First-principles data

Q: What does LAK on r2SCAN geometries give for an O atom (bonded to 1 Ga and 2 Zn; to 2 Ga and 1 Zn without the defect; 2.90 Å from the defect) at an O vacancy holding one H (charge +1; as H on metal; the missing O was bonded to 1 In, 1 Ga and 2 Zn; nearest metals Ga at 1.7 Å, In at 2.2 Å, Zn at 2.9 Å, Zn at 3.0 Å and Zn at 3.0 Å) in amorphous In-Ga-Zn-O (In:Ga:Zn = 3:1:2) (remark: such values missed their lab check; a learned potential made the glass; includes a lasting rearrangement of the glass)?
A: The C_Q(¹⁷O) is 4.59 MHz.

Q: What does ωB97X-D3(BJ) give for gaseous BH(OEt)⁻ (singlet, anion of: ethoxohydridoboron)?
A: The Hirshfeld atomic charge of B is -0.46 e, the Hirshfeld charge q of the H atom bonded only to the central B is -0.16 e and the Hirshfeld charge of the OEt ligand is -0.38 e.